{"compound": "GaIr₂SiY", "space_group": "No. 129", "method": "PET-OMat-S (machine-learned potential)", "remark": "without LO-TO splitting", "highest Γ-point phonon frequency [cm^-1]": 464}
{"compound": "Al₂HfTi₃", "space_group": "No. 164", "system": "Nb_Hf, site fraction 1/6", "method": "HSE06", "remark": "doubtful: it includes the strain energy of another functional's geometry", "substitutional energy [eV]": -0.1}
{"compound": "CuLaO₃", "space_group": "No. 40", "system": "Zr_La, site fraction 1/8", "method": "WC", "total spin moment m_s of the cell [Bohr magnetons]": 0.997, "maximum site-projected spin moment [Bohr magnetons]": 0.168}
{"compound": "Cd2OS", "space_group": "Cmc21", "system": "neutral O vacancy, 32-atom cell, from the pure elements", "method": "HSE06", "remark": "doubtful: it includes the strain energy of another functional's geometry", "defect formation energy [eV]": 2.6}
{"compound": "Zr5Sn3C", "space_group": "P63/mcm", "method": "r²SCAN", "electronic density of states near the Fermi level (within about 0.4 eV) [states/eV per atom]": 0.520}
{"compound": "As₃Mo₄P", "space_group": "No. 6", "method": "r²SCAN", "remark": "doubtful: the average over energy may be far from the value at the Fermi level itself, and can even change the other way", "electronic density of states near the Fermi level (within about 0.4 eV) [states/eV per atom]": 0.593}
{"compound": "CN₃Nb₃W", "space_group": "No. 156", "system": "(112̄0)-oriented surface, t_film = 7.3 Å", "method": "HSE12s", "theoretical bandgap [eV]": 0.0}
{"compound": "Ta5Mo", "space_group": "C2/m", "system": "(100) surface, 19.6 Å film", "method": "HSE12", "remark": "doubtful: it includes the strain energy of another functional's geometry", "surface energy per unit area [J/m^2]": 2.6}
{"compound": "CoHfMnNb", "space_group": "No. 216", "system": "neutral Hf_Mn, 32-atom supercell", "method": "GGA-PBEsol", "mean radial displacement of the defect's first coordination shell (positive outward) [Å]": 0.080, "largest displacement of a host atom [Å]": 0.082}
{"compound": "BiMg₂Pd", "space_group": "No. 123", "system": "(110)-oriented surface, t_film = 7.0 Å", "method": "r²SCAN", "electronic density of states near the Fermi level (within about 0.2 eV) [states/eV per atom]": 0.262}
{"compound": "AsScSr", "space_group": "No. 129", "system": "(100)-oriented surface, t_film = 19.1 Å", "method": "r²SCAN", "E_vac − E_F [eV]": 3.2}
{"compound": "Al₅P₂Sb₃", "space_group": "No. 44", "system": "neutral Hᵢ, supercell size: 30 atoms, reference: pure elements", "method": "PBEsol+D3(BJ)", "remark": "doubtful: it includes the strain energy of another functional's geometry", "defect formation energy [eV]": 1.0}
{"compound": "HKRb₂Te", "space_group": "No. 123", "system": "neutral V_H, 40-atom supercell", "method": "r²SCAN", "mean radial displacement of the defect's first coordination shell (positive outward) [Å]": 0.051, "largest displacement of a host atom [Å]": 0.100}
{"compound": "Ag₂Cr₂S₆Sn", "space_group": "No. 12", "method": "HSE06", "theoretical bandgap [eV]": 1.9}
{"compound": "Co₂Fe₂Mn", "space_group": "No. 69", "method": "MEAM (force field)", "Hill-averaged shear modulus G_H [GPa]": 70.83, "isotropic Young's modulus in the Voigt–Reuss–Hill (VRH) scheme [GPa]": 188.2, "isotropic Poisson ratio (VRH)": 0.328, "longitudinal wave velocity of the polycrystalline aggregate [km/s]": 5.824, "speed of sound (shear waves, polycrystal) [km/s]": 2.944, "Debye temperature from elastic wave velocities [K]": 434.6}
{"compound": "AuIn", "space_group": "No. 63", "system": "(001)-oriented surface, t_film = 6.4 Å", "method": "r²SCAN", "surface energy per unit area [J/m^2]": 0.8}